{"formula": "gallium(III) nitride", "case": "Cd(Ga)-Mg(Ga) associate, charge -1, spin 1/2, about Cs symmetry, nucleus: N with 3 Ga at 1.90 to 1.93 Å and 1 Cd at 2.15 Å, 3.49 Å from the atom with the most spin, mean of 2 alike", "xc": "DD-PBE0 on HSE06 geometries", "¹⁴N isotropic hyperfine coupling constant [MHz]": 2.40, "¹⁴N anisotropic hyperfine constant b (A∥ = a + 2b) [MHz]": 3.43, "¹⁴N NQCC [MHz]": -0.58, "Voronoi spin population of the atom [electrons]": 0.064}
{"formula": "wurtzite AlN", "sg": "P63mc", "case": "Y on Al's site next to interstitial N, charge +2, spin 1/2, about C1 symmetry, nucleus: N with 4 Al at 1.86 to 1.89 Å, 2.69 Å from the atom with the most spin", "xc": "PBEsol on HSE06 geometries", "¹⁴N isotropic hyperfine coupling constant [MHz]": 7.76, "¹⁴N anisotropic hyperfine constant b (A∥ = a + 2b) [MHz]": 3.09, "¹⁴N NQCC [MHz]": 0.28, "Voronoi spin population of the atom [electrons]": 0.059}
{"formula": "hexagonal boron nitride", "case": "B(N)-Be(B) associate, at the measured lattice, charge 0, spin 1/2, about Cs symmetry, nucleus: N with 3 B at 1.44 to 1.45 Å, 3.33 Å from the atom with the most spin, mean of 2 alike", "xc": "PBEsol on HSE06 geometries", "¹⁴N isotropic hyperfine coupling constant [MHz]": 2.21, "¹⁴N anisotropic hyperfine constant b (A∥ = a + 2b) [MHz]": 0.79, "¹⁴N NQCC [MHz]": 0.15, "Voronoi spin population of the atom [electrons]": 0.016}